DFT results

gas-phase reaction SnCl3(NC4H8) → SnCl3 + NC4H8, NC4H8: pyrrolidino by r²SCAN-D4//PBE0-D3(BJ) (remark: not checked against measurements) -> ΔH<sub>diss</sub>(298 K) of the bond 208.1 kJ/mol
gas-phase reaction Si(NH2)2(NMe2)2 → Si(NH2)2(NMe2) + NMe2 by ωB97M-V//PBE0-D3(BJ) (remark: not checked against measurements) -> ΔH<sub>diss</sub>(298 K) of the bond 420.2 kJ/mol, reaction Gibbs free energy at 298 K and 1 bar 356 kJ/mol, reaction Gibbs free energy at 500 K and 1 bar 312 kJ/mol, reaction Gibbs free energy at 700 K and 1 bar 269 kJ/mol
gas-phase reaction Mg(NCO)2 → Mg(NCO) + NCO by CCSD(T)//PBE0-D3(BJ) (remark: not checked against measurements) -> ΔH<sub>diss</sub>(298 K) of the bond 461.5 kJ/mol
gas-phase reaction SnH2Cl2 → SnH2Cl + Cl by r²SCAN-D4//PBE0-D3(BJ) -> ΔH<sub>diss</sub>(298 K) of the bond 375.9 kJ/mol
gas-phase reaction InH2F → InH2 + F by r²SCAN-D4//PBE0-D3(BJ) (remark: not checked against measurements) -> ΔH<sub>diss</sub>(298 K) of the bond 493.8 kJ/mol
gas-phase reaction Co(CO)4 → Co(CO)3 + CO by PBE0-D3(BJ) (remark: this method missed its lab check) -> ΔH<sub>diss</sub>(298 K) of the bond 124.0 kJ/mol, entropy of reaction at 298 K and 1 bar 149 J/(mol K)
gas-phase reaction Sn(NEt2)2 → Sn(NEt2) + NEt2 by PBE0-D3(BJ) (remark: not checked against measurements) -> ΔH<sub>diss</sub>(298 K) of the bond 228.9 kJ/mol, entropy of reaction at 298 K and 1 bar 197 J/(mol K)
gas-phase reaction Ru(acac)2(cod) → Ru(acac)(cod) + acac, acac: acetylacetonato, cod: 1,5-cyclooctadiene by r²SCAN-D4//PBE0-D3(BJ) (remark: not checked against measurements) -> ΔH<sub>diss</sub>(298 K) of the bond 289.3 kJ/mol
the gas-phase reaction Ti(CF3)(OMe)3 → Ti(OMe)3 + CF3 by CCSD(T)//PBE0-D3(BJ) -> ΔH<sub>diss</sub>(298 K) of the bond 262.1 kJ/mol
gas-phase reaction NbCl3 → NbCl2 + Cl by PBE0-D3(BJ) (remark: not checked against measurements) -> ΔH<sub>diss</sub>(298 K) of the bond 418.0 kJ/mol, entropy of reaction at 298 K and 1 bar 117 J/(mol K)
gas-phase reaction Hf(NMe2)3(OEt) → Hf(NMe2)2(OEt) + NMe2 by r²SCAN-D4//PBE0-D3(BJ) (remark: not checked against measurements) -> ΔH<sub>diss</sub>(298 K) of the bond 361.6 kJ/mol
gas-phase reaction MoCl(OiPr)4 → MoCl(OiPr)3 + OiPr by r²SCAN-D4//PBE0-D3(BJ) (remark: not checked against measurements) -> ΔH<sub>diss</sub>(298 K) of the bond 290.5 kJ/mol
the gas-phase reaction AsMe2(CF3) → AsMe2 + CF3 by r²SCAN-D4//PBE0-D3(BJ) -> ΔH<sub>diss</sub>(298 K) of the bond 261.9 kJ/mol
gas-phase reaction TiF4(NH3) → TiF4 + NH3 by r²SCAN-D4//PBE0-D3(BJ) (remark: not checked against measurements) -> ΔH<sub>diss</sub>(298 K) of the bond 74.8 kJ/mol
gas-phase reaction MnCp(CO)2(N2) → MnCp(CO)(N2) + CO by ωB97M-V//PBE0-D3(BJ) (remark: this method missed its lab check; unsure, as CCSD(T) disagrees) -> ΔH<sub>diss</sub>(298 K) of the bond 154.4 kJ/mol, reaction Gibbs free energy at 298 K and 1 bar 102 kJ/mol, reaction Gibbs free energy at 500 K and 1 bar 65 kJ/mol, reaction Gibbs free energy at 700 K and 1 bar 30 kJ/mol
the gas-phase reaction SiBr → Si + Br by CCSD(T)//PBE0-D3(BJ) -> ΔH<sub>diss</sub>(298 K) of the bond 353.5 kJ/mol
gas-phase reaction BCl2(NEtMe) → BCl2 + NEtMe by PBE0-D3(BJ) (remark: not checked against measurements) -> ΔH<sub>diss</sub>(298 K) of the bond 503.6 kJ/mol, entropy of reaction at 298 K and 1 bar 194 J/(mol K)
gas-phase reaction ScCl2(NEtMe) → ScCl2 + NEtMe by r²SCAN-D4//PBE0-D3(BJ) (remark: not checked against measurements) -> ΔH<sub>diss</sub>(298 K) of the bond 357.3 kJ/mol
the gas-phase reaction GeCl3(NiPr2) → GeCl3 + NiPr2 by CCSD(T)//PBE0-D3(BJ) (remark: not checked against measurements) -> ΔH<sub>diss</sub>(298 K) of the bond 308.6 kJ/mol
gas-phase reaction Cu(nacnac)(NH3) → Cu(nacnac) + NH3, nacnac: N,N'-dimethyl-2,4-pentanediiminato by PBE0-D3(BJ) (remark: this method missed its lab check) -> ΔH<sub>diss</sub>(298 K) of the bond 70.1 kJ/mol, entropy of reaction at 298 K and 1 bar 113 J/(mol K)
gas-phase reaction Si(CF3)(NMe2)3 → Si(NMe2)3 + CF3 by CCSD(T)//PBE0-D3(BJ) -> ΔH<sub>diss</sub>(298 K) of the bond 392.0 kJ/mol
gas-phase reaction InCl2(OSiH3) → InCl(OSiH3) + Cl by ωB97M(2)//PBE0-D3(BJ) (remark: not checked against measurements) -> ΔH<sub>diss</sub>(298 K) of the bond 361.1 kJ/mol
gas-phase reaction GaH2I → GaHI + H by ωB97M(2)//PBE0-D3(BJ) (remark: not checked against measurements) -> ΔH<sub>diss</sub>(298 K) of the bond 324.0 kJ/mol
the gas-phase reaction SiF4(AsH3) → SiF4 + AsH3 by ωB97M(2)//PBE0-D3(BJ) (remark: not checked against measurements; a ligand is only loosely held) -> ΔH<sub>diss</sub>(298 K) of the bond 1.7 kJ/mol
gas-phase reaction SnF4(SMe2) → SnF4 + Me2S by ωB97M(2)//PBE0-D3(BJ) (remark: not checked against measurements) -> ΔH<sub>diss</sub>(298 K) of the bond 92.6 kJ/mol
the gas-phase reaction GeCl3(OH) → GeCl2(OH) + Cl by r²SCAN-D4//PBE0-D3(BJ) -> ΔH<sub>diss</sub>(298 K) of the bond 368.4 kJ/mol
gas-phase reaction InMe2(NMe2) → InMe(NMe2) + Me by ωB97M(2)//PBE0-D3(BJ) (remark: not checked against measurements) -> ΔH<sub>diss</sub>(298 K) of the bond 272.8 kJ/mol
gas-phase reaction Zn(tBu)2 → Zn(tBu) + tBu by PBE0-D3(BJ) (remark: the same calculation in ωB97M-V missed its lab check) -> ΔH<sub>diss</sub>(298 K) of the bond 211.7 kJ/mol, entropy of reaction at 298 K and 1 bar 197 J/(mol K)
gas-phase reaction CrO3 → CrO2 + O by PBE0-D3(BJ) (remark: not checked against measurements) -> ΔH<sub>diss</sub>(298 K) of the bond 385.2 kJ/mol, entropy of reaction at 298 K and 1 bar 154 J/(mol K)
the gas-phase reaction ZnCl(OiPr) → ZnCl + OiPr by ωB97M-V//PBE0-D3(BJ) (remark: not checked against measurements; unsure, as CCSD(T) disagrees) -> ΔH<sub>diss</sub>(298 K) of the bond 349.2 kJ/mol, reaction Gibbs free energy at 298 K and 1 bar 300 kJ/mol, reaction Gibbs free energy at 500 K and 1 bar 265 kJ/mol, reaction Gibbs free energy at 700 K and 1 bar 230 kJ/mol
gas-phase reaction WCl5(C2H4) → WCl5 + C2H4 by ωB97M-V//PBE0-D3(BJ) (remark: this method missed its lab check; spin-orbit coupling is treated only roughly) -> ΔH<sub>diss</sub>(298 K) of the bond 30.1 kJ/mol, reaction Gibbs free energy at 298 K and 1 bar -17 kJ/mol, reaction Gibbs free energy at 500 K and 1 bar -48 kJ/mol, reaction Gibbs free energy at 700 K and 1 bar -77 kJ/mol
gas-phase reaction GeMe3(NSi2H6) → GeMe3 + NSi2H6, NSi2H6: disilylamido by ωB97M(2)//PBE0-D3(BJ) (remark: not checked against measurements) -> ΔH<sub>diss</sub>(298 K) of the bond 418.0 kJ/mol